Computed values

crystal; space group; functional; ρ [g/cc]; average nearest-neighbor distance [Å]; lattice parameter along the a axis [Å]; lattice constant b [Å]; c-axis length [Å]; lattice parameter β (conventional cell) [°]
Cs5KCl6; C2/m; LDA; 4.167; 3.348; 11.17; 7.870; 8.763; 108.6